Computed values

Compound  Space group  Theory  Electron effective mass [electron masses]
K2LaAcS4  P2/m  r2SCAN+rVV10  0.70